bare ruthenium(0001) versus amorphous SiO2, OH coverage 4.1 nm⁻², initial uptake of tricarbonyl(1,3-cyclohexadiene)ruthenium after the inhibitor (dimethylamino)trimethylsilane (100 Pa; a layer with a one-molecule gap in each cell wherever it stays), at 10 Pa precursor by transition-state theory on optB88-vdW//r2SCAN+rVV10 (no better than guessing on published processes) (remark: r2SCAN+rVV10 missed its lab check on sticking probabilities; first steps on ideal surfaces, not a film's selectivity; one patch of a glass that a learned potential made; the limits are for a further step that takes 1 s or no time; the slab has a lower form; this approach missed its lab check on selectivity; uptake on Ru(0001) may be too high; uptake on SiO2 is rough) => lower limit of log_10[R_uptake(Ru(0001))/R_uptake(SiO2)] at 150 °C 13.9, lower limit of log_10[R_uptake(Ru(0001))/R_uptake(SiO2)] at 250 °C 12.0, orders of magnitude by which uptake on Ru(0001) is faster than on SiO2 at 150 °C, upper limit 18.4, orders of magnitude by which uptake on Ru(0001) is faster than on SiO2 at 250 °C, upper limit 18.1